Simulation summary

According to LAK on r2SCAN geometries, a Ga atom (bonded to 5 O at 1.87 to 2.07 Å) in amorphous indium gallium oxide with an atomic In:Ga ratio of 1:5 (quenched, defect-free, sample ID 1) (remark: such values missed their lab check; a learned potential made the glass) has a gallium-71 quadrupolar coupling C_Q of 12.3 MHz.
According to HSE06 on r2SCAN geometries, a Ga atom (bonded to 5 O; to 4 O without the defect; 2.54 Å from the defect) at interstitial H (charge +1; as a hydroxyl; nearest metals Ga at 2.5 Å, Zn at 2.7 Å, In at 2.8 Å, Ga at 3.4 Å and Ga at 3.4 Å) in amorphous multicomponent oxide with In, Ga and Zn cations in a mole ratio of 1:3:2 (remark: such values missed their lab check; a learned potential made the glass) has a gallium-71 quadrupolar coupling C_Q of -5.5 MHz.
At the HSE06 on r2SCAN geometries level, a Ga atom (bonded to 4 O; 3.34 Å from the defect) at interstitial H (charge -1; as H on metal; nearest metals Ga at 1.5 Å, Ga at 2.9 Å, Ga at 2.9 Å, Ga at 3.0 Å and Ga at 3.3 Å) in amorphous Ga2O3 (remark: such values missed their lab check; a learned potential made the glass; usually not the lowest form at this charge) shows a gallium-71 quadrupolar coupling C_Q of 25.5 MHz.
At the r²SCAN level, a Ga atom (bonded to 4 O at 1.80 to 1.92 Å) in amorphous InGaZnO4 with a low mass density of 5.24 g cm⁻³ (quenched, defect-free, sample ID 8) (remark: such values missed their lab check; a learned potential made the glass) shows a gallium-71 quadrupolar coupling C_Q of -18.6 MHz and a quadrupolar asymmetry parameter ηQ of 0.68.
According to LAK on r2SCAN geometries, a Ga atom (bonded to 4 O; 3.59 Å from the defect) at interstitial H (charge +1; as a hydroxyl; nearest metals Ga at 2.3 Å, Zn at 2.5 Å, Zn at 2.9 Å, In at 3.0 Å and In at 3.1 Å) in amorphous multicomponent oxide with In, Ga and Zn cations in a mole ratio of 2:2:1 (remark: such values missed their lab check; a learned potential made the glass) has a gallium-71 quadrupolar coupling C_Q of 14.9 MHz.
According to LAK on r2SCAN geometries, a Ga atom (bonded to 5 O; 3.83 Å from the defect) at an O vacancy holding two H (charge +2; as one H on metal and a hydroxyl; the missing O was bonded to 1 In and 2 Ga; nearest metals Ga at 1.6 Å, In at 2.1 Å, Ga at 2.7 Å, Ga at 3.0 Å and In at 3.2 Å) in amorphous indium gallium oxide with an atomic In:Ga ratio of 1:1 (remark: such values missed their lab check; a learned potential made the glass) has a gallium-71 quadrupolar coupling C_Q of -16.1 MHz.
According to r²SCAN, a Ga atom (bonded to 4 O at 1.85 to 1.87 Å) (the higher in coupling of 2 such) in amorphous gallium zinc oxide with an atomic Ga:Zn ratio of 5:1 (quenched, defect-free, sample ID 2) (remark: such values missed their lab check; a learned potential made the glass) has a gallium-71 quadrupolar coupling C_Q of 19.0 MHz and a quadrupolar asymmetry parameter ηQ of 0.20.
According to LAK on r2SCAN geometries, a Ga atom (bonded to 4 O; 2.47 Å from the defect) at interstitial H (charge -1; as a hydroxyl; nearest metals Zn at 2.3 Å, Zn at 2.4 Å, Ga at 2.5 Å, Ga at 2.6 Å and In at 2.6 Å) in amorphous multicomponent oxide with In, Ga and Zn cations in a mole ratio of 3:1:1 (remark: such values missed their lab check; a learned potential made the glass; it may ionize in a larger cell; metals trap two of the electrons, and in HSE06 such forms are almost never as stable as charge +1) has a gallium-71 quadrupolar coupling C_Q of -18.7 MHz.